Simulation summary

crystal, symmetry, system, functional, remark, formation energy [eV atom⁻¹], measured
Sn2Mg2SbPAs2, #1, 2/2 superlattice, DFT-r2SCAN, -, -0.34, -
Co4DyLaB2C2, #38, 1/1 superlattice, DFT-PBEsol, not the ground state, -0.41, -
Ag2TiHf, #99, 1/1 superlattice, DFT-PBEsol, -, -0.08, -
CdBr2, -, 2D slab, r²SCAN+D3(BJ), -, -1.17, -
Bi4TeSeS, #166, 2/2 superlattice, DFT (LDA), -, -0.23, -
Cu4RhTi, #216, -, DFT-r2SCAN, -, -0.19, -
CuNi3Ca2Ge2, #156, -, SevenNet-0 (machine-learned potential), -, -0.44, -
TiTaCu, P4/nmm, -, DFT (LDA), doubtful: it includes the strain energy of another functional's geometry, -0.06, -
TiB, #62, -, WC, doubtful: it includes the strain energy of another functional's geometry, -0.87, formation enthalpy = -167.2 kJ/mol (SHS calorimetry)
Au3CuIn, P3m1, -, DFT-HSE06, doubtful: it includes the strain energy of another functional's geometry, -0.03, -
ZrSc2O, #194, -, DFT-r2SCAN, -, -1.61, -
AuB2, #191, -, RPA@r²SCAN, -, 0.68, -
TaZn3, P-6m2, -, DFT-HSE06, -, 0.04, -
Ir2TiHf, #123, 1/1 superlattice, DFT-PBEsol, -, -0.86, -
AlAu, #11, -, MACE-MPA-0 (machine-learned potential), doubtful, -0.40, AlAu (phase not stated): formation enthalpy = -18.5 kcal/mol (298 K)
Zr2C, P-3m1, -, rSCAN, -, -0.75, -
purple plague (AuAl2), Fm-3m, -, optPBE-vdW, -, -0.46, formation enthalpy = -30.2 kcal/mol (298 K)
TaTi, #59, -, DFT-HSE06, doubtful: it includes the strain energy of another functional's geometry, 0.08, -
SrCaAg2As2, P-3m1, -, DFT-PBEsol, -, -0.78, -
ZrHfC2, #194, -, DFT-PBEsol, -, -0.89, -
Cu2ScLuSi2, #164, 1/1 superlattice, rMS-RPBEl, doubtful: it includes the strain energy of another functional's geometry, -0.60, -
CoLaSr, #63, -, optB86b-vdW, doubtful: it includes the strain energy of another functional's geometry, 0.00, -
Sn2Ge2SeSTe2, #6, 1/1 superlattice, DFT-PBEsol, -, -0.26, -
VHfS4, #164, -, r²SCAN+rVV10, doubtful: it includes the strain energy of another functional's geometry, -1.42, -